DFT results

compound  symmetry  case  method  remark  result
YSc2InN4  I4/mmm, #139  -  DD-RSH-CAM  -  theoretical lowest direct band-gap energy E_dir 1.873 eV
ScZr3O  Pm-3m, #221  -  r²SCAN  without LO-TO splitting  highest optical phonon frequency at Γ 443 1/cm
BaSeSO6  R3, #146  -0.8% (0001) biaxial strain  HSE06+D3  -  cell volume per atom 22.3 A^3/atom
CaHgNi4  F-43m, #216  -  HSE06  -  theoretical band gap Eg 0.00 eV